Computed values

DFT-r2SCAN run on monoclinic holmium osmium germanide Ho₂OsGe₂ (space group C2/m) finished: colour CIELAB (L*) = 72, colour CIELAB (a*) = 1, colour CIELAB (b*) = 1, colour CIELAB (C*) = 2
DFT-r2SCAN run on Zr6AlTe2 (space group P-62m) finished: colour CIELAB (L*) = 79, colour CIELAB (a*) = 4, colour CIELAB (b*) = 11, colour CIELAB (C*) = 12
DFT-r2SCAN run on Y3Ir4P4 (space group Immm) finished: colour CIELAB (L*) = 71, colour CIELAB (a*) = 1, colour CIELAB (b*) = 1, colour CIELAB (C*) = 1
DFT-r2SCAN run on tetragonal intermetallic CaTiRh (space group P4/nmm) finished: colour CIELAB (L*) = 69, colour CIELAB (a*) = 2, colour CIELAB (b*) = -7, colour CIELAB (C*) = 8
DFT-r2SCAN run on tetragonal palladium zinc selenide Pd₈Zn₂Se (space group P4/mmm) finished: colour CIELAB (L*) = 83, colour CIELAB (a*) = 0.00, colour CIELAB (b*) = 3, colour CIELAB (C*) = 3
DFT-r2SCAN run on BaCu3Zn9 (space group C2/m) finished: colour CIELAB (L*) = 87, colour CIELAB (a*) = -1, colour CIELAB (b*) = 1, colour CIELAB (C*) = 2
DFT-r2SCAN run on orthorhombic intermetallic ZrAgAu (space group Imm2) finished: colour CIELAB (L*) = 79, colour CIELAB (a*) = -2, colour CIELAB (b*) = 4, colour CIELAB (C*) = 5
DFT-r2SCAN run on cubic manganese gold sulfide Mn₅AuS₈ (space group F4̄3m) finished: colour CIELAB (L*) = 64, colour CIELAB (a*) = 1, colour CIELAB (b*) = -3, colour CIELAB (C*) = 3
r2SCAN+rVV10 run on HfTeS (space group P3m1) finished: colour CIELAB (L*) = 73, colour CIELAB (a*) = 2, colour CIELAB (b*) = 23, colour CIELAB (C*) = 23
DFT-r2SCAN run on VW2Cr (space group P4/mmm) finished: colour CIELAB (L*) = 81, colour CIELAB (a*) = -1, colour CIELAB (b*) = 1, colour CIELAB (C*) = 1
DFT-r2SCAN run on tetragonal intermetallic LaRhPtSn₂ (space group P4/nmm) finished: colour CIELAB (L*) = 77, colour CIELAB (a*) = -1, colour CIELAB (b*) = 9, colour CIELAB (C*) = 9
r2SCAN+rVV10 run on Th4GeAsS2 (space group P2/m) finished: colour CIELAB (L*) = 65, colour CIELAB (a*) = 1, colour CIELAB (b*) = 9, colour CIELAB (C*) = 9